Computed values

- reaction Si2Cl6* → SiCl2SiCl3* + Cl* on Si-terminated PtSi(011) (axes b < a < c) precovered with 3.8 CH2CHCH2 per nm², lateral cell area: 1.58 nm²: RPBE//rev-vdW-DF2 (remark: the barrier may be too high, as the path starts above the reactants' lowest state; the barrier may be too low, as DFT didn't follow the whole path; the reactant is unbound in this method, so this means little) activation energy (E_a) relative to the adsorbed reactant state 1.15 eV
- reaction Co(iPr-dad)2* → Co(CH3CH(CH3)NCHCNCH(CH3)CH3)(iPr-dad)* + H* on Si-terminated CoSi2(111) precovered with 6.1 H per nm², 1.49 nm² cell, iPr-dad: 1,4-diisopropyl-1,4-diazabutadiene: RPBE//rev-vdW-DF2 (remark: the reactant is unbound in this method, so this means little) activation energy (E_a) relative to the adsorbed reactant state 1.28 eV
- reaction NiCp(NO)* → Ni(NO)* + (Cp)* on Ni/Si-terminated NiSi(111) precovered with 2.6 H per nm², lateral cell area: 1.16 nm²: r²SCAN+rVV10//rev-vdW-DF2 (remark: the same calculation in rev-vdW-DF2 missed its lab check on clean surfaces' barriers; DFT didn't follow the whole path) activation energy (E_a) relative to the adsorbed reactant state 1.21 eV, E_a,app (from the gas-phase reactant) -1.63 eV, TS energy shift, covered minus clean surface, gas-referenced 0.39 eV
- reaction Ir(MeCp)(chd)* → Ir(cyclo[CH2CHCHCHCHCH])(MeCp)* + H* on Ir(211) precovered with 7.7 NH per nm², 1.82 nm² cell, chd: 1,3-cyclohexadiene: rev-vdW-DF2 (remark: this method missed its lab check on clean surfaces' barriers; an adsorbate's ring lies on the surface, and has nearly left its metal; the barrier may be far too high, as the path may not begin at the reactant's lowest pose; the barrier may be too low, as DFT didn't follow the whole path; DFT didn't follow the whole path) activation energy (E_a) relative to the adsorbed reactant state 1.64 eV
- reaction Hf(NH3)Cp2Cl* → Hf(NH2)Cp2Cl* + H* on Hf/N-terminated HfN(100): rev-vdW-DF2 (remark: this method missed its lab check) activation energy (E_a) relative to the adsorbed reactant state 0.80 eV
- reaction Ni(dmap)2* → Ni(dmap)* + dmap* on Al-terminated NiAl(100), dmap: 1-dimethylamino-2-propoxide: RPBE//rev-vdW-DF2 (remark: a bond is so stretched that an adsorbate may be little more than its pieces) activation energy (E_a) relative to the adsorbed reactant state 0.11 eV
- reaction Mo(C6H6)2* → Mo(cyclo[CCHCHCHCHCH])(C6H6)* + H* on Mo(321) precovered with 10.8 H per nm², lateral cell area: 1.67 nm²: RPBE//rev-vdW-DF2 (remark: an adsorbate's ring lies on the surface, and has nearly left its metal) activation energy (E_a) relative to the adsorbed reactant state 0.76 eV
- reaction Mo(CH3C(CH2)(CH3)N)((CH3)3CN)(N(CH3)2)2* → Mo((CH3)3CN)(N(CH3)2)2* + CH3C(CH2)(CH3)N* on Mo/Si-terminated tetragonal MoSi2(110): optB88-vdW//rev-vdW-DF2 (remark: the same calculation in rev-vdW-DF2 missed its lab check; the barrier may be too low, as DFT didn't follow the whole path) activation energy (E_a) relative to the adsorbed reactant state 0.45 eV
- CCHCHCHCO* → CHCHCHC* + CO* on Rh(100): RPBE//rev-vdW-DF2 activation energy (E_a) relative to the adsorbed reactant state 0.15 eV
- the reaction Al(CH3)3* → Al(CH3)2* + CH3* on Al-terminated RuAl(100) precovered with 3.1 (Cp) per nm², 1.61 nm² cell: rev-vdW-DF2 (remark: this method missed its lab check on clean surfaces' barriers; the barrier may be far too high, as the path may not begin at the reactant's lowest pose) activation energy (E_a) relative to the adsorbed reactant state 1.60 eV, E_a,app (from the gas-phase reactant) 0.94 eV
- the reaction CH3CHC* → CH2CHC* + H* on Al-terminated D023-ZrAl3(110): rev-vdW-DF2 (remark: this method missed its lab check) activation energy (E_a) relative to the adsorbed reactant state 1.18 eV
- the reaction Ru(cymene)(chd)* → Ru(cyclo[C(CH(CH3)2)CHCHC(CH2)CHCH])(chd)* + H* on Ru(0001) precovered with 5.7 CO per nm², 1.59 nm² cell, chd: 1,3-cyclohexadiene, cymene: p-cymene: rev-vdW-DF2 (remark: this method missed its lab check on clean surfaces' barriers) activation energy (E_a) relative to the adsorbed reactant state 0.45 eV, TS energy shift, covered minus clean surface, gas-referenced -0.13 eV
- reaction AlH3(N(CH3)3)* → AlH2(N(CH3)3)* + H* on Al-terminated θ-CuAl2(001) precovered with 2.2 Me-amd per nm², 1.83 nm² cell, Me-amd: N,N'-dimethylacetamidinate: RPBE//rev-vdW-DF2 (remark: the layer has a lower arrangement that the search missed; the layer rearranges into a higher form than its reference, and a lower one may exist; the reactant is unbound in this method, so this means little) activation energy (E_a) relative to the adsorbed reactant state 0.44 eV
- reaction Co(acac)3* → Co(CH3C(O)CHC(CH2)O)(acac)2* + H* on Co/Si-terminated CoSi(100) precovered with 1.9 N(CH3)2 per nm², 1.56 nm² cell, acac: acetylacetonate: RPBE//rev-vdW-DF2 (remark: the reactant is unbound in this method, so this means little) activation energy (E_a) relative to the adsorbed reactant state 0.34 eV
- reaction TiCpCl3* → TiCpCl2* + Cl* on Si-terminated C54-TiSi2(111) precovered with 3.3 (Cp) per nm², lateral cell area: 1.82 nm²: rev-vdW-DF2 (remark: this method missed its lab check on clean surfaces' barriers; only an estimate, as no saddle converged) activation energy (E_a) relative to the adsorbed reactant state 1.17 eV, E_a,app (from the gas-phase reactant) 0.53 eV
- reaction HfCp2Cl* → HfCp2* + Cl* on Si-terminated HfSi(210) (axes b < c < a): r²SCAN+rVV10//rev-vdW-DF2 (remark: the same calculation in rev-vdW-DF2 missed its lab check; the top lies below the separated reactants or products) activation energy (E_a) relative to the adsorbed reactant state 0.69 eV
- CH₂OH* → CH₂* + OH* step on the Si-terminated ZrSi₂(021) slab (bulk axes ordered c < a < b): rev-vdW-DF2 (remark: this method missed its lab check) activation energy (E_a) relative to the adsorbed reactant state 1.04 eV
- reaction Al(acac)I* → AlI* + acac* on Al-terminated Ni2Al3(10-11), acac: acetylacetonate: rev-vdW-DF2 (remark: this method missed its lab check) activation energy (E_a) relative to the adsorbed reactant state 1.02 eV
- the reaction Pt(CH2CHCH2)(CH2CHCH)* → Pt(CH2CHCH2)* + CH2CHCH* on Pt(111): r²SCAN+rVV10//rev-vdW-DF2 (remark: the same calculation in rev-vdW-DF2 missed its lab check) activation energy (E_a) relative to the adsorbed reactant state 0.37 eV
- reaction CO* → C* + O* on Si-terminated TaSi2(10-12) precovered with 5.9 O per nm², lateral cell area: 1.53 nm²: optB88-vdW//rev-vdW-DF2 (remark: the same calculation in rev-vdW-DF2 missed its lab check on clean surfaces' barriers; the surface itself rearranges; the barrier may be too high, as the path starts above the reactants' lowest state) activation energy (E_a) relative to the adsorbed reactant state 1.33 eV, reverse reaction barrier with respect to separately adsorbed products 3.00 eV
- the reaction Al(CH3)3* → Al(CH3)2* + CH3* on Al-terminated Al3Ta(110) precovered with 8.6 Cl per nm², 1.4 nm² cell: optB88-vdW//rev-vdW-DF2 (remark: the same calculation in rev-vdW-DF2 missed its lab check on clean surfaces' barriers; the surface itself rearranges; the layer rearranges into a lower form than its reference; the layer has a lower arrangement that the search missed; counts from the reactant's rearranged layer; the top may be too high, as its layer is in a higher form than the reactant's; may include a further rebuilding of the surface; only an estimate, as no saddle converged) activation energy (E_a) relative to the adsorbed reactant state 0.84 eV
- elementary step CpH* → (Cp)* + H* over Cu(111): rev-vdW-DF2 (remark: this method missed its lab check) activation energy (E_a) relative to the adsorbed reactant state 0.63 eV, E_a,app (from the gas-phase reactant) 0.02 eV
- Si₃H₈* → SiH₃SiHSiH₃* + H* on a RuSi(110) slab (CsCl type, Ru/Si-terminated) with a preadsorbed Cl coverage of 7.2 nm⁻², lateral cell area: 0.97 nm²: rev-vdW-DF2 (remark: this method missed its lab check on clean surfaces' barriers; the surface itself rearranges; the layer rearranges into a higher form than its reference, and a lower one may exist; it may split as it lands; the barrier may be too high, as the path starts above the reactants' lowest state) activation energy (E_a) relative to the adsorbed reactant state 0.96 eV
- loss of one Br atom from adsorbed MoOBr to the surface, forming MoO* and Br*, on Si-terminated Mo₅Si₃(110): rev-vdW-DF2 (remark: this method missed its lab check; the barrier may be too low, as DFT didn't follow the whole path) activation energy (E_a) relative to the adsorbed reactant state 1.19 eV
- elementary step WO(C₂H₅)F₃* + * → WO(C₂H₄)F₃* + H* on W(110): RPBE//rev-vdW-DF2 activation energy (E_a) relative to the adsorbed reactant state 0.80 eV
- step Ta(N(CH₃)₂)5(NH₃)* → Ta(N(CH₃)₂)5(NH₂)* + H* on the (101̄1) facet of ε-TaN with N termination: r²SCAN+rVV10//rev-vdW-DF2 (remark: the same calculation in rev-vdW-DF2 missed its lab check; further bonds break past the saddle) activation energy (E_a) relative to the adsorbed reactant state 0.95 eV
- formation of CH₃* and H* from CH₄* on the Al/Co-terminated CoAl(110) slab with Al(CH₃) preadsorbed at a surface density of 6.6 nm⁻², lateral cell area: 0.91 nm²: rev-vdW-DF2 (remark: this method missed its lab check on clean surfaces' barriers; the barrier may be too high, as the path starts above the reactants' lowest state) activation energy (E_a) relative to the adsorbed reactant state 1.33 eV, E_a,app (from the gas-phase reactant) 1.23 eV, TS energy shift, covered minus clean surface, gas-referenced 0.75 eV
- SiH₃* → SiH₂* + H* on Si-terminated IrSi(011) (b < a < c) with 15.3 Si nm⁻² preadsorbed, lateral cell area: 1.57 nm²: r²SCAN+rVV10//rev-vdW-DF2 (remark: the same calculation in rev-vdW-DF2 missed its lab check on clean surfaces' barriers; the layer is metastable) activation energy (E_a) relative to the adsorbed reactant state 0.96 eV